## InAl$_6$P$_7$ in R3m
GGA-PBEsol results
calculated band gap: 0.92 eV

## Sr$_2$ErPt$_4$Ga$_3$ in P-4m2
SevenNet-l3i5 (machine-learned potential) results
remark: without LO-TO splitting
top optical phonon: 189 cm⁻¹

## lithium aluminate in P6$_3$/mmc, at 8 GPa
HSE results
change in volume: -4.741 %

## Cd$_6$S$_2$SeTe$_3$ in Cm, (001)-plane biaxial strain: -1%
HSEsol results
calculated smallest direct gap: 1.093 eV

## PbCd3S3Se in R3m, at 6 GPa
HSE results
lattice constant a: 4.097 Å
lattice constant c: 42.91 Å
density: 5.748 g/cm³
mean distance to the nearest neighbour: 2.524 Å
shortest distance from Cd to its first shell of neighbours: 2.479 Å
longest distance from Cd to its first shell of neighbours: 2.568 Å

## Sr$_3$Al in P4/mmm
GGA-PBEsol results
lowest optical phonon at the zone centre (negative if imaginary): 57.76 cm⁻¹

## GaAlN$_2$ in Cm
HSE06@PBE results
calculated band gap: 4.28 eV

## Fe2Pt3Ni2 in Cm, -1% biaxial strain in the (010) plane
rMS-RPBEl results
density of states within about 0.2 eV of the Fermi level: 0.834 states/eV per atom
spin polarisation near the Fermi level: -47.90 %
largest spin moment on one atom: 3.046 μB

## NiN$_4$H$_6$O$_4$ in C2/m, at 4 GPa
r2SCAN+rVV10 results
lattice constant a: 6.076 Å
lattice constant b: 8.263 Å
lattice constant c: 4.517 Å
density: 2.710 g/cm³
mean distance to the nearest neighbour: 1.169 Å
shortest distance from Ni to its first shell of neighbours: 1.878 Å

## SrCaNb2O6 in P4/mmm
MACE-MPA-0 (machine-learned potential) results
energy of formation: -2.86 eV per atom

## Nb$_3$VS$_8$ in P-6m2
r2SCAN+D3(BJ) results
net moment: 0.28 μB per atom

## Co2Ag2Sn3 in Amm2
GGA-PBEsol results
volume: 18.4 Å³ per atom

## PbHfS3 in R3m
RPA@r2SCAN results
energy of formation: -1.25 eV per atom

## mercury(II) molybdate in I4$_1$/a
vdW-DF results
hole mass (harmonic mean over directions): 2.413 m_e

## Hf$_2$CrAg in P4/mmm
AM05 results
calculated band gap: 0.00 eV

## Ti$_2$AlO in P6$_3$/mmc
MACE-MPA-0 (machine-learned potential) results
elastic constant C44: 111.5 GPa
Poisson's ratio (Hill average): 0.282
longitudinal speed of sound in a polycrystal: 7.939 km/s
transverse speed of sound in a polycrystal: 4.376 km/s
elastic Debye temperature: 619.0 K

## YAg2In2 in I4/mmm
GGA-PBEsol results
density of states within about 0.2 eV of the Fermi level: 0.479 states/eV per atom
elastic constant C11: 70.57 GPa
elastic constant C12: 98.98 GPa
elastic constant C13: 67.66 GPa
elastic constant C33: 116.0 GPa
elastic constant C44: 25.09 GPa

## Co$_6$BGe$_2$ in P-62m
MVS results
net moment: 0.83 μB per atom

## ZrScCu in P4/nmm
WC results
density of states within about 0.2 eV of the Fermi level: 1.239 states/eV per atom

## foordite (Nb$_2$SnO$_6$)
r²SCAN results
hole mass (harmonic mean over directions): 0.966 m_e

## K2LaReN4 in I-4
RPA@r2SCAN results
energy of formation: -0.55 eV per atom

## Al$_4$ZrTi$_2$O$_{12}$ in R-3, -1.5% uniaxial strain parallel to [11-20]
HSE results
calculated band gap: 4.85 eV

## BSeS in P-1
r2SCAN+D3(BJ) results
lattice constant a: 4.125 Å
lattice constant b: 5.692 Å
lattice constant c: 6.272 Å
density: 2.963 g/cm³
mean distance to the nearest neighbour: 1.853 Å

## Zr2MoC2 in P4/mbm
r²SCAN results
density: 7.761 g/cm³
mean distance to the nearest neighbour: 2.323 Å
lattice constant a: 6.223 Å
lattice constant c: 3.342 Å
mean distance from the C site to its 9 nearest neighbours: 2.490 Å

## Ga$_2$AlAs$_2$Sb in P3m1
GGA-PBEsol results
elastic constant C44: 28.28 GPa
Poisson's ratio (Hill average): 0.272
Vickers hardness (empirical estimate): 5.104 GPa
longitudinal speed of sound in a polycrystal: 4.707 km/s
transverse speed of sound in a polycrystal: 2.635 km/s
elastic Debye temperature: 299.0 K

## Sc$_4$FeCo in P4/mmm
GGA-PBEsol results
net moment: 0.10 μB per atom

## AgSc$_4$AlSe$_8$ in P-42m
r²SCAN results
energy of formation: -1.38 eV per atom

## CoPd in Pmma, at 20 GPa
GGA-PBEsol results
volume: 11.8 Å³ per atom

## delta-titanium hydride in Fm-3m, +2% uniaxial strain parallel to [110]
DFT-LDA results
remark: doubtful: the cells may differ in a second way, such as a distortion that only some of them made, so their differences needn't come from the stated change; without LO-TO splitting
top optical phonon: 1410 cm⁻¹

## Hf$_4$PbC$_2$Se in P-6m2
r2SCAN+SOC results
remark: doubtful: it includes the strain energy of another functional's geometry
energy of formation: -1.05 eV per atom

## YAgO$_3$ in R-3c
MACE-MPA-0 (machine-learned potential) results
lowest optical phonon at the zone centre (negative if imaginary): -156.4 cm⁻¹

## hexagonal Pd$_2$Ge in P-62m
r2SCAN+rVV10 results
energy of formation: -0.54 eV per atom